| formula | space group | case | method | remark | result |
|---|---|---|---|---|---|
| clean GaSb(110) | - | neutral C atom on Sb's site, 1.58 nm² cell | r2SCAN+rVV10 | - | Bader charge of the C atom (in the top atomic layer) -1.24 e; Bader charge of the C atom (in the second atomic layer) -1.42 e; Bader charge of the C atom (in the third atomic layer) -1.38 e; Bader charge of the C atom (in the fourth atomic layer) -1.39 e; Bader charge of the C atom (in the sixth atomic layer) -1.38 e |
| interstitial C in a-HfO2/a-SiO2 with 1.7 per nm² of excess O, between TiN(001) electrodes | - | in the electrode's outer plane at interface 1 (with the amorphous HfO2), 8.6×10¹³ per cm² | LAK | one site in one model | Bader charge of the C atom -0.90 e |
| MgZnSe2 | P-4m2 | C on Mg's site, an ordered alloy | r2SCAN+rVV10 | this charge state isn't settled | Bader charge of the C atom (defect charge -2) -1.03 e |